PET-MAD-S 1.6 (machine-learned potential) gives the neutral point defect Ru_Al (site 3 of 6) in Al₆Cu₂RuW [Amm2] (30-atom cell, from the pure elements) a formation energy E_f of -0.4 eV.
HSE06 gives a neutral Ca vacancy in Ca3Sn [P63/m] (24-atom cell, Ca-rich) (remark: doubtful: it includes the strain energy of another functional's geometry) a formation energy E_f of 0.4 eV.
r2SCAN predicts that the (111) surface of Fe3Sn [Pm-3m] (4.3 Å film) has a DOS within ~0.2 eV of E_F of 0.791 states/eV per atom, a spin polarization around the Fermi energy of -47.53 % and a maximum site-projected spin moment of 2.938 Bohr magnetons.
r2SCAN predicts that Au₄GeO₆Si [P1] has a D_calc of 9.177 g/cm^3, a c-axis lattice parameter of 6.584 Å and an average nearest-neighbor distance around Si (CN = 4) of 1.639 Å.
PBEsol predicts that Co₃PtRh [R3m] has a formation energy of 0.1 eV/atom.
PBEsol+DMFT gives elemental iron [Fm-3m] a largest long-lived d-shell local moment in the paramagnetic state of 0.595 Bohr magnetons, a maximum equal-time d-shell moment of 1.908 Bohr magnetons and a quasiparticle mass enhancement 1/Z of 1.873.
PBEsol predicts that the point defect O_N in N₆Sc₈Zr [R-3] (16.7% O) (remark: doubtful: the average over energy may be far from the value at the Fermi level itself, and can even change the other way) has a DOS within ~0.4 eV of E_F of 0.403 states/eV per atom.
r2SCAN+SOC gives the point defect Bi_Sn (9-fold site) in NiSn₅Y₃ [P31m] (1 in 15) a DOS within ~0.4 eV of E_F of 0.562 states/eV per atom.
HSE06 predicts that the point defect As_Te (site 1 of 4) in MoTe₄Ti [P-3m1] (1 in 24) has a DOS within ~0.4 eV of E_F of 0.185 states/eV per atom.
LDA predicts that the (101) facet of GaNi₂Sc₃ [P4/mmm] (12.0 Å film) has a DOS within ~0.2 eV of E_F of 0.667 states/eV per atom.
PBEsol predicts that the (11-20) facet of Al₃HfPd₄ [R-3m] (11.0 Å film) has a workfunction of 4.5 eV.
LDA gives the (001) surface of NpAs [Fm-3m] (8.6 Å film) (remark: doubtful: it includes the strain energy of another functional's geometry) an E_surf of 1.2 J/m².
r2SCAN predicts that the neutral point defect V_Pd (site 1 of 3) in Ca₂MgPd₄Sb₃ [P-4m2] (30-atom cell) has a DOS within ~0.4 eV of E_F of 0.443 states/eV per atom.
HSE03 gives the (001) surface of ScAu4 [I4/m] (8.1 Å film) a workfunction of 4.3 eV.
HSE06 predicts that CrMo₅N₈Ti₂ [P3m1] has a maximum site-projected spin moment of 2.419 Bohr magnetons.
r2SCAN+rVV10 gives the point defect Sb_Te in a sheet of HfS₂Te₂Zr (12.5% Sb) a workfunction of 5.4 eV.
AM05 gives the (11-20) facet of AlAsC₂Nb₄ [P-6m2] (8.0 Å film) a DOS within ~0.2 eV of E_F of 0.694 states/eV per atom.
SevenNet-l3i5 (machine-learned potential) gives the point defect N_O in La₂O [P4/mmm] (1 in 8) a substitution energy of 3.1 eV.
PBEsol predicts that Mg3ZnC4N8 [R-3m] has a mean atomic volume of 11 Å3/atom.
PBEsol predicts that the (100) facet of BeTe₃Zn₂ [Imm2] (10.4 Å film) has a CBM depth below vacuum of 3.5 eV.
r2SCAN+rVV10 predicts that the (010) facet of Cu₂NiSn₄ [C2/m] (6.2 Å film) has a workfunction of 4.5 eV.
r2SCAN predicts that AgMnS₄Zr [Imma] (remark: not the ground state) has a mean atomic volume of 21 Å3/atom.
r2SCAN predicts that the (110) facet of CoGaMnRu [F-43m] (4.1 Å film) has a workfunction of 4.1 eV.
LAK predicts that Ge₃SiW₂ [Amm2] (remark: doubtful: it includes the strain energy of another functional's geometry) has an energy relative to the composition-weighted average of WSi₂ and WGe₂ in their Cmcm forms of 27.21 meV per atom.
rev-vdW-DF2 predicts that the point defect Cd_Ca in Au₂CaPd₃ [P6/mmm] (1 in 6) has a DOS within ~0.4 eV of E_F of 0.602 states/eV per atom.
r2SCAN predicts that the neutral point defect V_In (site 3 of 3) in a sheet of GaIn₇Se₈ (32-atom cell) has a theoretical largest gap near E_F of 0.924 eV and a theoretical E_LUMO − E_HOMO of 0.000 eV.
optB88-vdW predicts that the (0001) facet of GaRhZn₂ [P6₃/mmc] (15.8 Å film) has a DOS within ~0.2 eV of E_F of 0.468 states/eV per atom.
PBEsol predicts that the (001) facet of Pd₁₂W [Im-3] (7.3 Å film) has a DOS within ~0.2 eV of E_F of 1.157 states/eV per atom.
mTASK predicts that the point defect La_Ta in Ba₂BiO₆Ta [R-3] (1 in 4) has a maximum site-projected spin moment of 0.217 Bohr magnetons.
HSE06 predicts that the (10-10) facet of O₂PdRh delafossite (3.5 Å film) (remark: doubtful: it includes the strain energy of another functional's geometry) has an E_surf of 1.7 J/m².
r2SCAN+D3(BJ) predicts that the neutral point defect Vac_O in AgCu₃O₁₂V₄ [Im-3] (40-atom cell, from the pure elements) (remark: doubtful: it includes the strain energy of another functional's geometry) has a formation energy E_f of 2.8 eV.
PBEsol predicts that Sr8TeSe3H8 [C2/m] (remark: doubtful: it relaxed to a cell whose proportions differ from the given one's by over 8%) has an electron band mass of 0.40 mₑ.